DFT results

compound	symmetry	system	theory	remark	result
Nb2Si6Ta	C222	-	r2SCAN	-	mean atomic volume 14.5 Å³/atom
TlIn4I5	Immm	neutral In vacancy (site 2 of 2), 30-atom cell, from the pure elements	r2SCAN	-	E_form 0.71 eV
MnPt4Co2Ni2	Immm	-	PBEsol	-	density of states N(E) averaged over approximately EF ± 0.4 eV 1.140 states/eV per atom; spin polarisation of the electronic states near the Fermi level -26.11 %; maximum local spin moment 3.205 μ_B; energy of mixing ΔE_mix (reference states: MnPt4Ni4 and MnPt4Co4, both in space group I4/mmm) -7.531 meV per atom
AgAlGeO4	I-4	Zn substituting for Al, 1 in 5	WC	doubtful: it includes the strain energy of another functional's geometry	substitution energy E_sub 5.03 eV
skutterudite BaRu4Sb12	-	Co-for-Ru substitution, sublattice concentration 1/8	PET-OMat-S (machine-learned potential)	-	substitution energy E_sub 0.00 eV
PtRhScY	P4mm	neutral Sc monovacancy, 32-atom cell, chemical potentials of the pure elements	PET-OMat-S (machine-learned potential)	-	E_form 3.11 eV
PdPtNi2Si4	Pm	-	HSE06	-	density of states N(E) averaged over approximately EF ± 0.4 eV 0.241 states/eV per atom; ω_max(Γ) of the simulation cell 411.4 cm^-1
MgRhPdZn	F-43m	Cd substituting for Mg, 1 in 8	PBEsol	-	density of states N(E) averaged over approximately EF ± 0.4 eV 0.304 states/eV per atom